First-principles data

At the SevenNet-l3i5 (machine-learned potential) level, Nb2S5 (C2/m) (remark: without LO-TO splitting) shows a highest Γ-point phonon frequency of 426 cm^-1.

According to Tersoff (force field), Ge3Si (P-4m2) (+4.5% shear strain between [100] and [001]) has a wavenumber of the lowest-lying optical phonon at the Brillouin zone centre (negative if imaginary) of 166.8 cm^-1.

At the GGA-PBE level, Pt3Se4Te2 (P-3m1) (P-3m1 site ordering, fraction of unlike pairs = 67%) shows a DOS within ~0.2 eV of EF of 0.344 states/eV per atom.

At the r²SCAN level, Ti2AlN (P63/mmc) ((10-10) plane strained biaxially by +1%) shows a DOS within ~0.2 eV of EF of 0.457 states/eV per atom.